When a single Pd adatom on Ag(111) (unreacted with the surface) is calculated with PBEsol (remark: the same calculation in r2SCAN+rVV10 missed its lab check), the binding energy against the free atom (positive if bound) is 2.97 eV.
We ran rev-vdW-DF2 on a single W adatom on bare rutile TiO2(110) (unreacted with the surface) (remark: the same calculation in r2SCAN+rVV10 missed its lab check; rests on an intact structure that is metastable against reacting with the surface; depends on the slab's thickness) and found that its binding energy against the free atom (positive if bound) is 4.50 eV.
When a single Nb adatom on 1L-MoTe2 (unreacted with the surface) is calculated with r2SCAN+rVV10 (remark: this method missed its lab check; rests on an intact structure that is metastable against reacting with the surface), the binding energy against the free atom (positive if bound) is 2.15 eV.
We ran rev-vdW-DF2 on a single Re adatom on hydroxylated monoclinic HfO2(-111), with 2.3 terminal OH and 2.3 bridging OH per nm² (including any reaction with the surface) (remark: the same calculation in r2SCAN+rVV10 missed its lab check; may include a change of the surface itself; it reacts with the surface, and a lower structure may well be missing) and found that its binding energy against the free atom (positive if bound) is 2.24 eV.
When a Ta monomer on Rh(111) (unreacted with the surface) is calculated with PBEsol (remark: the same calculation in r2SCAN+rVV10 missed its lab check), the binding energy against the free atom (positive if bound) is 8.70 eV.
When an isolated Sb adatom on the bare ZrN(100) surface (unreacted with the surface) is calculated with RPBE (remark: the same calculation in r2SCAN+rVV10 missed its lab check), the binding energy against the free atom (positive if bound) is 2.58 eV.
We ran HSE06+D3(BJ)//r2SCAN+rVV10 on a single Sb adatom on β-Si3N4(10-10) with 4.5 NH2 and 4.5 NH per nm² (unreacted with the surface) (remark: the same calculation in r2SCAN+rVV10 missed its lab check) and found that its binding energy against the free atom (positive if bound) is 0.59 eV.
When an isolated Ni adatom on the bare RuO2(110) surface (unreacted with the surface) is calculated with r2SCAN+rVV10 (remark: this method missed its lab check; the slab's magnetism may be an artefact), the binding energy against the free atom (positive if bound) is 3.37 eV.